Within SevenNet-0 (machine-learned potential), Ni2CoFe6Si3 in Imm2 is found to have a bulk elastic modulus of 178 GPa.

NbGaF6 in Fm-3m was studied in AM05, where its atomic volume equals 23.1 A^3/atom.

ZnZrO3 (zinc zirconate) in R-3 was studied in DFT-PBEsol (remark: doubtful), where its hole effective mass m_h* harmonically averaged over directions equals 1.691 mₑ.

Ga2Cd3MgCa6 in I4mm was studied in SevenNet-0 (machine-learned potential) (remark: without LO-TO splitting), where its highest Γ-point phonon frequency equals 166 cm⁻¹.

Within DFT-r2SCAN, AuCa2 in Cmce ([100] axis strained uniaxially by +0.5%) is found to have a density of states N(E) averaged over approximately E_F ± 0.2 eV of 0.743 states/eV per atom.

Within PBEsol+SOC, RuRb2Br6 in Fm-3m is found to have a net magnetization of 0.22 μB per atom.

Within DFT-PBEsol, YPdAs in F-43m is found to have a computed band gap of 0.31 eV.

Al3Bi2SbO6 in C2/m was studied in DFT-HSE06, where its computed band gap equals 0.00 eV.